Calculated properties

Calculations on a rutile TiO2 supercell (8 formula units) containing 1 oxygen vacancy and 2 Al substituting for Ti (lowest arrangement found, (110) film clamped to the lattice of RuO2, space group Cm) with r2SCAN+rVV10 (remark: not checked against measurements) yield a fraction of O character at the top of the valence band of 0.98, a fractional contribution of titanium to the conduction band edge of 0.91 and a fractional contribution of oxygen to the conduction band edge of 0.09.

With r2SCAN+rVV10, we obtain for aluminum- and phosphorus-doped TiO2 anatase (1 Al and 1 P in place of titanium in 8 formula units) (lowest arrangement found, stress-free, space group P1) (remark: not checked against measurements) a fraction of O character at the top of the valence band of 0.95 and a fractional contribution of titanium to the conduction band edge of 0.97.

With r2SCAN+rVV10, we obtain for a (110) superlattice of rutile TiO2 and SnO2 (1 and 1 cation planes in turn, stress-free, space group Pm) (remark: not checked against measurements) a fraction of O character at the top of the valence band of 0.99, a fractional contribution of titanium to the conduction band edge of 0.63, a fractional contribution of tin to the conduction band edge of 0.21 and a fractional contribution of oxygen to the conduction band edge of 0.17.

With r2SCAN+rVV10, we obtain for Ge-substituted rutile TiO2 (1 Ge_Ti per 8-f.u. cell) ((001) film at -2% biaxial strain, space group C2/m) (remark: not checked against measurements) a fraction of O character at the top of the valence band of 0.99, a fractional contribution of titanium to the conduction band edge of 0.89 and a fractional contribution of oxygen to the conduction band edge of 0.07.

Calculations on perovskite-type LaScO3 ((111) film at -2% biaxial strain, space group P21/c) with r2SCAN+rVV10 (remark: not checked against measurements) yield a fraction of O character at the top of the valence band of 0.95, a fractional contribution of scandium to the conduction band edge of 0.58, a fractional contribution of lanthanum to the conduction band edge of 0.37 and a fractional contribution of oxygen to the conduction band edge of 0.05.

Calculations on perovskite SrTiO3 ((111) film at -3% biaxial strain, space group C2/m) with r2SCAN+rVV10 (remark: not checked against measurements) yield a fraction of O character at the top of the valence band of 0.97 and a fractional contribution of titanium to the conduction band edge of 0.92.

With r2SCAN+rVV10, we obtain for a rutile TiO2 supercell (16 formula units) containing 1 oxygen vacancy and 2 Sc substituting for Ti (lowest arrangement found, stress-free, space group P1) (remark: not checked against measurements; the rutile cell can't hold a distortion that may lower it) a fraction of O character at the top of the valence band of 0.98, a fractional contribution of titanium to the conduction band edge of 0.91 and a fractional contribution of oxygen to the conduction band edge of 0.08.

Calculations on (La, Al) co-substituted perovskite SrTiO3 (1 La on Sr sites and 1 Al on Ti sites per 4 formula units) (lowest arrangement found, (001) film clamped to the lattice of SrMoO3, space group P1) with r2SCAN+rVV10 (remark: not checked against measurements; for one orientation of the dopants) yield a fraction of O character at the top of the valence band of 0.97, a fractional contribution of titanium to the conduction band edge of 0.90 and a fractional contribution of oxygen to the conduction band edge of 0.07.

With r2SCAN+rVV10, we obtain for Ruddlesden-Popper Sr2TiO4 with 2 Ca for Sr in 4 formula units (lowest arrangement found, stress-free, space group Cm) (remark: not checked against measurements; its symmetry isn't settled) a fraction of O character at the top of the valence band of 0.97 and a fractional contribution of titanium to the conduction band edge of 0.95.

With r2SCAN+rVV10, we obtain for perovskite-type CaTiO3 ((110) film at -2% biaxial strain, space group Pnma) (remark: not checked against measurements) a fraction of O character at the top of the valence band of 0.96 and a fractional contribution of titanium to the conduction band edge of 0.94.

Calculations on anatase TiO2 with 2 Gd for Ti and 1 O vacancy in 12 formula units (lowest arrangement found, stress-free, space group P1) with r2SCAN+rVV10 (remark: not checked against measurements; the anatase cell is partly reconstructed; 4f levels left out) yield a fraction of O character at the top of the valence band of 0.93, a fractional contribution of titanium to the conduction band edge of 0.90 and a fractional contribution of oxygen to the conduction band edge of 0.09.

With r2SCAN+rVV10, we obtain for perovskite CaTiO3 with 5 Ti replaced by Sn in a supercell of 8 formula units (one quasi-random cell, stress-free, space group P1) (remark: not checked against measurements) a fraction of O character at the top of the valence band of 0.94, a fractional contribution of titanium to the conduction band edge of 0.86 and a fractional contribution of oxygen to the conduction band edge of 0.11.

With r2SCAN+rVV10, we obtain for perovskite-type BaZrO3 ((110) film at 0% biaxial strain, space group C2/c) (remark: not checked against measurements; its symmetry isn't settled) a fraction of O character at the top of the valence band of 0.99, a fractional contribution of zirconium to the conduction band edge of 0.89 and a fractional contribution of barium to the conduction band edge of 0.07.

Calculations on the Ruddlesden-Popper form of Sr3Ti2O7 ((001) film at +1% biaxial strain, space group I4/mmm) with r2SCAN+rVV10 (remark: not checked against measurements) yield a fraction of O character at the top of the valence band of 0.98 and a fractional contribution of titanium to the conduction band edge of 0.94.

With r2SCAN+rVV10, we obtain for r-TiO2 (rutile phase) ((100) film strained 25% of the way to the lattice of IrO2, space group P42/mnm) (remark: not checked against measurements; its symmetry isn't settled) a fraction of O character at the top of the valence band of 0.98 and a fractional contribution of titanium to the conduction band edge of 0.97.

Calculations on rutile TiO2 with 4 Ce for Ti in 8 formula units (one quasi-random cell, stress-free, space group P1) with r2SCAN+rVV10 (remark: not checked against measurements; the rutile cell is partly reconstructed) yield a fraction of O character at the top of the valence band of 0.89, a fraction of Ce character at the top of the valence band of 0.09 and a fractional contribution of cerium to the conduction band edge of 0.98.

With r2SCAN+rVV10, we obtain for perovskite SrTiO3 with 1 La for Sr and 1 Al for Ti in 4 formula units (lowest arrangement found, (001) film at -1% biaxial strain, space group P2) (remark: not checked against measurements; for one orientation of the dopants) a fraction of O character at the top of the valence band of 0.97 and a fractional contribution of titanium to the conduction band edge of 0.96.

With r2SCAN+rVV10, we obtain for rutile TiO2 with 3 Si for Ti in 8 formula units (one quasi-random cell, stress-free, space group P-1) (remark: not checked against measurements; functionals give different space groups) a fraction of O character at the top of the valence band of 0.97, a fractional contribution of titanium to the conduction band edge of 0.89 and a fractional contribution of oxygen to the conduction band edge of 0.09.

With r2SCAN+rVV10, we obtain for barium- and tantalum-doped TiO2 anatase (1 Ba and 2 Ta in place of titanium in 16 formula units) (lowest arrangement found, stress-free, space group P1) (remark: not checked against measurements) a fraction of O character at the top of the valence band of 0.95 and a fractional contribution of titanium to the conduction band edge of 0.94.

With r2SCAN+rVV10, we obtain for r-TiO2 (rutile phase) ((111) film strained 25% of the way to the lattice of SnO2, space group C2) (remark: not checked against measurements; its symmetry isn't settled) a fraction of O character at the top of the valence band of 0.96 and a fractional contribution of titanium to the conduction band edge of 0.96.

Calculations on perovskite BaTiO3 with 1 Ti replaced by Hf in a supercell of 8 formula units (stress-free, space group R3m) with r2SCAN+rVV10 (remark: not checked against measurements) yield a fraction of O character at the top of the valence band of 0.99, a fractional contribution of titanium to the conduction band edge of 0.87 and a fractional contribution of oxygen to the conduction band edge of 0.10.

Calculations on anatase TiO2 with 1 Be for Ti and 2 interstitial H in 8 formula units (lowest arrangement found, stress-free, space group P1) with r2SCAN+rVV10 (remark: not checked against measurements) yield a fraction of O character at the top of the valence band of 0.96 and a fractional contribution of titanium to the conduction band edge of 0.97.

Calculations on Sr-doped anatase TiO2 with 1 Sr substituting for Ti and 1 oxygen vacancy per 12 formula units (lowest arrangement found, stress-free, space group P1) with r2SCAN+rVV10 (remark: not checked against measurements; the anatase cell is partly reconstructed) yield a fraction of O character at the top of the valence band of 0.93, a fraction of Ti character at the top of the valence band of 0.06, a fractional contribution of titanium to the conduction band edge of 0.95 and a fractional contribution of oxygen to the conduction band edge of 0.05.

Calculations on perovskite SrTiO3 with 2 Na substituting for Sr and 1 O vacancy per 4 formula units (lowest arrangement found, stress-free, space group Cm) with r2SCAN+rVV10 (remark: not checked against measurements) yield a fraction of O character at the top of the valence band of 0.98, a fractional contribution of titanium to the conduction band edge of 0.94 and a fractional contribution of oxygen to the conduction band edge of 0.05.